{"compound": "Cs2 Ge4 Li2 O15 Ta2", "space_group": "R32", "method": "r2SCAN meta-GGA", "mean specific surface energy of the Wulff polyhedron [J/m2]": 0.25, "proportion of the equilibrium particle surface occupied by the dominant facet type [%]": 73, "particle flatness (Wulff model)": 5.03, "particle elongation (Gibbs–Wulff construction)": 1, "nanoparticle formation energy (size 5 nm) [eV per atom]": -2.217}
{"compound": "CaCoSi", "space_group": "P4/nmm", "method": "r2SCAN meta-GGA", "mean specific surface energy of the Wulff polyhedron [J/m2]": 0.83, "proportion of the equilibrium particle surface occupied by the dominant facet type [%]": 53, "particle flatness (Wulff model)": 2.51, "particle elongation (Gibbs–Wulff construction)": 1, "Wadell sphericity of the Wulff polyhedron": 0.79, "nanoparticle formation energy (size 5 nm) [eV per atom]": -0.334}